Task: estimate the r²SCAN result for an In atom (bonded to 5 O; 3.19 Å from the defect) at an O vacancy holding one H (charge +1; as H on metal; the missing O was bonded to 2 In and 1 Ga; nearest metals In at 1.8 Å, In at 2.2 Å, Ga at 2.8 Å, In at 3.2 Å and In at 3.6 Å) in a-InGaZnO (In:Ga:Zn = 10:1:1) (remark: not checked against measurements; a learned potential made the glass; without the cell's charged background, about 0.2 eV higher per unit of positive charge; with the core hole its sign may differ).
Answer: initial-state contribution to the In 1s binding energy shift from the average over In atoms in the defect-free film 0.21 eV and initial-state indium 1s core-electron binding energy minus that of the same atom without the defect -0.03 eV

Task: estimate the r²SCAN result for an In atom (bonded to 5 O; 3.55 Å from the defect) at interstitial H (charge -1; as H on metal; nearest metals In at 1.8 Å, In at 1.9 Å, In at 2.8 Å, Ga at 3.1 Å and In at 3.5 Å) in a-InGaZnO (In:Ga:Zn = 5:1:6) (remark: not checked against measurements; a learned potential made the glass; usually not the lowest form at this charge; includes a lasting rearrangement of the glass; without the cell's charged background, about 0.2 eV higher per unit of positive charge; with the core hole its sign may differ).
Answer: initial-state contribution to the In 1s binding energy shift from the average over In atoms in the defect-free film -0.59 eV and initial-state indium 1s core-electron binding energy minus that of the same atom without the defect -0.48 eV

Task: estimate the r²SCAN result for an In atom (neighbours O at 2.03, 2.24, 2.28, 2.33 and 2.33 Å; H at 1.86 Å; nearest metal Ga at 3.15 Å; 1.86 Å from the defect) at interstitial H (charge -1; as H on metal; nearest metals In at 1.9 Å, In at 1.9 Å, Ga at 3.2 Å, Ga at 3.3 Å and Ga at 3.3 Å) in a-InGaZnO (In:Ga:Zn = 3:1:1) (remark: not checked against measurements; a learned potential made the glass; usually not the lowest form at this charge; without the cell's charged background, about 0.2 eV higher per unit of positive charge; with the core hole its sign may differ).
Answer: initial-state contribution to the In 1s binding energy shift from the average over In atoms in the defect-free film 0.15 eV and initial-state indium 1s core-electron binding energy minus that of the same atom without the defect 0.00 eV

Q: What does r²SCAN give for an In atom (neighbours O at 2.07, 2.11, 2.12, 2.12 and 2.17 Å; nearest metal In at 3.17 Å; 1.98 Å from the defect) at an O vacancy (charge +2; the missing O was bonded to 4 In; nearest metals In at 2.0 Å, In at 2.5 Å, In at 2.9 Å, In at 3.0 Å and Zn at 3.2 Å) in amorphous In-Zn mixed oxide with a molar In-to-Zn ratio of 5:1 (remark: not checked against measurements; a learned potential made the glass; includes a lasting rearrangement of the glass; without the cell's charged background, about 0.2 eV higher per unit of positive charge; with the core hole its sign may differ)?
A: The initial-state contribution to the In 1s binding energy shift from the average over In atoms in the defect-free film is 0.08 eV and the initial-state indium 1s core-electron binding energy minus that of the same atom without the defect is 0.48 eV.

Q: What does r²SCAN give for an In atom (bonded to 6 O; 2.61 Å from the defect) at interstitial H (charge +1; as a hydroxyl; nearest metals Ga at 2.5 Å, In at 2.6 Å, In at 2.6 Å, In at 2.9 Å and In at 3.1 Å) in amorphous In-Ga-Zn oxide (In:Ga:Zn = 5:1:3) (remark: not checked against measurements; a learned potential made the glass; without the cell's charged background, about 0.2 eV higher per unit of positive charge; with the core hole its sign may differ)?
A: The initial-state contribution to the In 1s binding energy shift from the average over In atoms in the defect-free film is 0.13 eV and the initial-state indium 1s core-electron binding energy minus that of the same atom without the defect is 0.16 eV.

Q: What does r²SCAN give for an In atom (bonded to 5 O; 3.06 Å from the defect) at interstitial H (charge -1; as H on metal; nearest metals Ga at 1.6 Å, Ga at 2.0 Å, Ga at 2.9 Å, Ga at 3.0 Å and In at 3.1 Å) in amorphous In-Ga mixed oxide with a molar In-to-Ga ratio of 1:2 (remark: not checked against measurements; a learned potential made the glass; usually not the lowest form at this charge; without the cell's charged background, about 0.2 eV higher per unit of positive charge; with the core hole its sign may differ)?
A: The initial-state contribution to the In 1s binding energy shift from the average over In atoms in the defect-free film is -0.36 eV and the initial-state indium 1s core-electron binding energy minus that of the same atom without the defect is -0.03 eV.

Task: estimate the r²SCAN result for an In atom (bonded to 6 O; 3.55 Å from the defect) at an O vacancy holding two H (charge 0; as two H on metals; the missing O was bonded to 2 In and 2 Ga; nearest metals Ga at 2.0 Å, Ga at 2.0 Å, In at 2.6 Å, In at 2.6 Å and Ga at 3.5 Å) in amorphous In-Ga oxide (In:Ga = 2:1) (remark: not checked against measurements; a learned potential made the glass; with the core hole its sign may differ).
Answer: initial-state contribution to the In 1s binding energy shift from the average over In atoms in the defect-free film 0.34 eV and initial-state indium 1s core-electron binding energy minus that of the same atom without the defect 0.12 eV

Q: What does r²SCAN give for an In atom (bonded to 5 O; to 6 O without the defect; 2.52 Å from the defect) at an O vacancy holding two H (charge 0; as two H on metals; the missing O was bonded to 1 In, 1 Ga and 2 Zn; nearest metals Ga at 1.6 Å, Zn at 1.9 Å, In at 2.5 Å, Zn at 2.7 Å and Zn at 3.4 Å) in amorphous In-Ga-Zn oxide (In:Ga:Zn = 4:2:3) (remark: not checked against measurements; a learned potential made the glass; with the core hole its sign may differ)?
A: The initial-state contribution to the In 1s binding energy shift from the average over In atoms in the defect-free film is 0.04 eV and the initial-state indium 1s core-electron binding energy minus that of the same atom without the defect is 0.11 eV.

Task: estimate the r²SCAN result for an In atom (with a share of the trapped electrons; neighbours O at 2.16, 2.19, 2.26 and 2.38 Å; nearest metal In at 3.12 Å; 3.23 Å from the defect) at interstitial H (charge -1; as a hydroxyl; nearest metals Ga at 2.5 Å, In at 2.6 Å, Zn at 2.6 Å, Zn at 3.0 Å and In at 3.1 Å) in a-InGaZnO (In:Ga:Zn = 3:2:1) (remark: not checked against measurements; a learned potential made the glass; it may ionize in a larger cell; metals trap two of the electrons, and in HSE06 such forms are almost never as stable as charge +1; includes a lasting rearrangement of the glass; without the cell's charged background, about 0.2 eV higher per unit of positive charge; with the core hole its sign may differ).
Answer: initial-state contribution to the In 1s binding energy shift from the average over In atoms in the defect-free film 0.36 eV and initial-state indium 1s core-electron binding energy minus that of the same atom without the defect 0.25 eV

Q: What does r²SCAN give for an In atom (bonded to 5 O; to 6 O without the defect; 2.75 Å from the defect) at an O vacancy (charge +2; the missing O was bonded to 4 In; nearest metals In at 2.2 Å, In at 2.4 Å, In at 2.7 Å, In at 2.7 Å and In at 3.3 Å) in amorphous In-Ga mixed oxide with a molar In-to-Ga ratio of 3:1 (remark: not checked against measurements; a learned potential made the glass; includes a lasting rearrangement of the glass; without the cell's charged background, about 0.2 eV higher per unit of positive charge; with the core hole its sign may differ)?
A: The initial-state contribution to the In 1s binding energy shift from the average over In atoms in the defect-free film is 0.21 eV and the initial-state indium 1s core-electron binding energy minus that of the same atom without the defect is -0.20 eV.

Task: estimate the r²SCAN result for an In atom (bonded to 5 O and 1 H; to 6 O without the defect; 2.10 Å from the defect) at an O vacancy holding two H (charge 0; as two H on metals; the missing O was bonded to 1 In and 3 Zn; nearest metals Zn at 1.9 Å, Zn at 2.0 Å, In at 2.1 Å, Zn at 2.7 Å and Zn at 2.9 Å) in amorphous In-Zn mixed oxide with a molar In-to-Zn ratio of 1:2 (remark: not checked against measurements; a learned potential made the glass; with the core hole its sign may differ).
Answer: initial-state contribution to the In 1s binding energy shift from the average over In atoms in the defect-free film 0.76 eV and initial-state indium 1s core-electron binding energy minus that of the same atom without the defect 0.39 eV

Task: estimate the r²SCAN result for an In atom (bonded to 5 O and 1 H; to 6 O without the defect; 2.25 Å from the defect) at an O vacancy holding one H (charge +1; as H on metal; the missing O was bonded to 1 In and 2 Ga; nearest metals Ga at 1.8 Å, In at 2.2 Å, Ga at 2.5 Å, Ga at 3.4 Å and Ga at 3.8 Å) in amorphous In-Ga-Zn oxide (In:Ga:Zn = 2:3:1) (remark: not checked against measurements; a learned potential made the glass; without the cell's charged background, about 0.2 eV higher per unit of positive charge; with the core hole its sign may differ).
Answer: initial-state contribution to the In 1s binding energy shift from the average over In atoms in the defect-free film 0.24 eV and initial-state indium 1s core-electron binding energy minus that of the same atom without the defect 0.08 eV

Q: What does r²SCAN give for an In atom (with a share of the trapped electrons; neighbours O at 2.07, 2.13 and 2.21 Å; nearest metal In at 2.84 Å; 1.78 Å from the defect) at an O vacancy with one H 4.2 Å away (charge -1; as H on metal; the missing O was bonded to 2 In and 1 Zn; the metals nearest to the vacant site are In at 1.6 Å, In at 1.8 Å, Zn at 2.2 Å, Zn at 2.6 Å and In at 3.4 Å) in low-density amorphous InGaZnO4 (5.24 g/cm³) (remark: not checked against measurements; a learned potential made the glass; metals trap two of the electrons, and in HSE06 such forms are almost never as stable as charge +1; without the cell's charged background, about 0.2 eV higher per unit of positive charge; with the core hole its sign may differ)?
A: The initial-state contribution to the In 1s binding energy shift from the average over In atoms in the defect-free film is 0.44 eV and the initial-state indium 1s core-electron binding energy minus that of the same atom without the defect is 0.05 eV.

Task: estimate the r²SCAN result for an In atom (bonded to 5 O; 3.96 Å from the defect) at interstitial H (charge -1; as H on metal; nearest metals Zn at 1.6 Å, Zn at 1.8 Å, Zn at 2.9 Å, In at 2.9 Å and In at 3.1 Å) in amorphous In-Zn mixed oxide with a molar In-to-Zn ratio of 2:1 (remark: not checked against measurements; a learned potential made the glass; usually not the lowest form at this charge; without the cell's charged background, about 0.2 eV higher per unit of positive charge; with the core hole its sign may differ).
Answer: initial-state contribution to the In 1s binding energy shift from the average over In atoms in the defect-free film 0.39 eV and initial-state indium 1s core-electron binding energy minus that of the same atom without the defect -0.06 eV

Task: estimate the r²SCAN result for an In atom (bonded to 6 O; 3.41 Å from the defect) at interstitial H (charge +1; as a hydroxyl; nearest metals In at 2.6 Å, In at 2.6 Å, In at 3.0 Å, In at 3.4 Å and In at 3.4 Å) in amorphous In-Ga mixed oxide with a molar In-to-Ga ratio of 1:1 (remark: not checked against measurements; a learned potential made the glass; without the cell's charged background, about 0.2 eV higher per unit of positive charge; with the core hole its sign may differ).
Answer: initial-state contribution to the In 1s binding energy shift from the average over In atoms in the defect-free film 0.02 eV and initial-state indium 1s core-electron binding energy minus that of the same atom without the defect -0.03 eV

Q: What does r²SCAN give for an In atom (bonded to 5 O; 3.10 Å from the defect) at interstitial H (charge -1; as H on metal; nearest metals Ga at 1.7 Å, Ga at 1.8 Å, Ga at 2.6 Å, Zn at 2.7 Å and In at 3.1 Å) in a-InGaZnO (In:Ga:Zn = 1:4:1) (remark: not checked against measurements; a learned potential made the glass; usually not the lowest form at this charge; without the cell's charged background, about 0.2 eV higher per unit of positive charge; with the core hole its sign may differ)?
A: The initial-state contribution to the In 1s binding energy shift from the average over In atoms in the defect-free film is 0.27 eV and the initial-state indium 1s core-electron binding energy minus that of the same atom without the defect is -0.04 eV.